Formula & System & Method & Remark & Electron SBH at the interface on the tail side of the polarization vector [eV] & Electron Schottky barrier height with polarization pointing toward the interface [eV] & p-type SBH (polarization away from the interface) [eV] & E$_F$ − E$_V$ at the interface that the polarisation points towards [eV] \\
\hline
short-circuited Zr(0001)/Pca2_1-HfO$_2$(001)/Zr(0001) heterostructure & 8 cation planes thick, hcp Zr strained to fit the film, abrupt single-domain model, polarization counted from cubic fluorite & r2SCAN+rVV10 & the same calculation in HSE06 missed its lab check; the electrode is strained by up to 7.1%; an electrode reconstructed & 1.08 & 1.31 & 3.89 & 3.66 \\